DFT results

When KScIn₂Br₆ (R3) (pressure: 3 GPa) is calculated with evGW@r2SCAN, the theoretical bandgap is 5.0 eV.
When KLiInAs (R3m) is calculated with GGA-PBEsol (remark: doubtful), the CBM effective mass is 0.31 m₀.
We ran MS-B86bl on ordered Mg₀.₂₅Hg₀.₇₅S₀.₅Se₀.₅ (R3m) and found that its mean atomic volume is 27 Å^3/atom.
When Sn₅Ge₁₀Pb (P3m1) is calculated with r²SCAN, the density is 5.722 g/cm^3, the average nearest-neighbor distance is 2.564 Å, the unit-cell parameter a is 4.260 Å, the c is 28.20 Å and the Pb-site bond length averaged over the 4 nearest neighbours is 2.690 Å.
When TaFeN4 (P21212) is calculated with r²SCAN (remark: doubtful), the E_f is -0.1 eV/atom.
When C4Te6 (P21/c) is calculated with PBEsol+D3(BJ) (remark: doubtful: it includes the strain energy of another functional's geometry), the E_f is 1.0 eV/atom.
When ordered MgMnS₁.₅Se₀.₅ (C2/m) is calculated with r²SCAN, the net spin moment is 0.0 μB per atom.
When CdMnSn (P4/nmm) is calculated with DFT-LDA (remark: not the ground state), the net spin moment is 0.0 μB per atom.
When ZnPb₃S₄ (R-3m) is calculated with r²SCAN, the mean atomic volume is 24 Å^3/atom.
We ran r2SCAN+rVV10 on Pb6H18F2N2Pd (C2/m) and found that its E_f is 0.1 eV/atom.
When In₄MnPd₅ (P4/mmm) (keeping the Mg₄MnPd₅ lattice) is calculated with r²SCAN, the spin polarization near the Fermi level is -11.39 %.
We ran TASK on CrO (P4₂/mmc) (-2.4% biaxial strain parallel to (001), zero out-of-plane strain) and found that its theoretical bandgap is 1.8 eV.
We ran HSEsol on Ta₂MoS₂Se₄ (P3m1) and found that its theoretical bandgap is 0.0 eV.
When RbNa2AgO2 (I4/mmm) is calculated with MS0, the mean atomic volume is 18 Å^3/atom.
When YOBr (P4/nmm) is calculated with r2SCAN+rVV10, the CBM effective mass is 0.64 m₀.
We ran HSE06+D3 on Si2H2Cl4 (P21/c) (at 4 GPa) and found that its theoretical bandgap is 5.6 eV.
We ran HSE on Si (C2/m) (+3.6% biaxial strain parallel to (010), zero out-of-plane strain) and found that its theoretical bandgap is 1.2 eV. As measured, unstrained Si (phase not stated) has a band gap of 1.12 eV (near room temperature).
When Ba₃Mn₂FeO₉ (P3m1) is calculated with r2SCAN+rVV10 (remark: doubtful: the smearing may have much effect on the result), the net spin moment is 0.3 μB per atom.
When Al₇As₄Sb₃ (R3) (+0.8% [0001] uniaxial strain) is calculated with MACE-MPA-0 (machine-learned potential), the strain-induced change in total energy is 0.515 meV/atom and the uniaxial stress (tension positive) is 0.796 GPa.
When Ca2Ag2MnNi7 (Pm) is calculated with r2SCAN+rVV10, the near-Fermi-level density of states (DOS, window half-width ≈ 0.4 eV) is 0.908 states/eV per atom, the spin polarization near the Fermi level is -48.90 % and the largest local spin magnetic moment μ_spin is 3.820 μB.
When Cs₂PdHg₂Cl₈ (C2/m) is calculated with r2SCAN+rVV10, the density is 4.686 g/cm^3, the average nearest-neighbor distance is 2.502 Å, the unit-cell parameter a is 11.91 Å, the lattice constant b is 6.831 Å, the c is 9.917 Å and the interaxial angle β in the conventional cell is 111.8 deg.
We ran PET-OMat-S (machine-learned potential) on OsCo₅Ga₆ (Immm) and found that its G_Hill is 71.36 GPa, its isotropic Young's modulus in the Voigt–Reuss–Hill (VRH) scheme is 188.9 GPa, its Poisson's ratio (Voigt–Reuss–Hill average) is 0.323, its polycrystalline P-wave velocity is 5.212 km/s, its transverse elastic wave velocity in the polycrystal is 2.663 km/s and its Debye temperature from elastic constants is 383.5 K.
When Sc2WMo (P4mm) is calculated with MACE-MPA-0 (machine-learned potential), the G_Hill is 50.97 GPa, the isotropic Young's modulus in the Voigt–Reuss–Hill (VRH) scheme is 129.0 GPa, the C11 is 227.0 GPa, the C12 is 38.28 GPa, the C13 is 57.89 GPa and the C33 is 106.2 GPa.
We ran rev-vdW-DF2 on PbGe2Cl6 (C2/m) (-3% uniaxial strain along [100]) and found that its theoretical minimum direct band gap is 2.790 eV.
We ran vdW-DF-cx on Sn₂TiPtSe₈ (P2/m) (pressure: 2 GPa) and found that its near-Fermi-level density of states (DOS, window half-width ≈ 0.4 eV) is 0.262 states/eV per atom.
When C₂H₃P (Cmc2₁) (pressure: 1.5 GPa) is calculated with HSE06+D3, the frequency of the lowest Γ-point optical mode (negative values denote imaginary frequencies) is 76.76 cm^-1.
When KIn₃As₂Se₂ (P-4m2) is calculated with SG4, the CBM effective mass is 0.07 m₀.
When CsCl-type RhIn (Pm-3m) (+1.5% strain along [111], no Poisson relaxation) is calculated with r²SCAN, the near-Fermi-level density of states (DOS, window half-width ≈ 0.2 eV) is 0.592 states/eV per atom, the ⟨vF⟩ is 3.885 10⁵ m/s, the strain-induced change in total energy is 2.849 meV/atom and the uniaxial stress (tension positive) is 3.839 GPa.
When Au₂CuSn (Fm-3m) is calculated with r2SCAN+rVV10, the near-Fermi-level density of states (DOS, window half-width ≈ 0.2 eV) is 0.257 states/eV per atom and the ⟨vF⟩ is 9.732 10⁵ m/s.
When CsRb3P2Br10 (Pmm2) is calculated with HSE, the E_f is -1.2 eV/atom.
When CdHg₂S₃ (Cc) is calculated with HSE, the theoretical minimum direct band gap is 0.945 eV and the median optical excitation energy is 5.113 eV.
We ran rVV10 on C₇H₅As (Pc) and found that its theoretical bandgap is 2.0 eV.